{"formula": "bcc Mo", "case": "(0 0 1) face, 7.8 Å thick", "xc": "PW91", "N(E) within ~0.2 eV of E_F [states/eV per atom]": 1.380}
{"formula": "β-MgCl₂", "case": "2D form, 3 monolayers", "xc": "PBE+D3(BJ)", "cleavage energy E_cl [J/m2]": 0.21}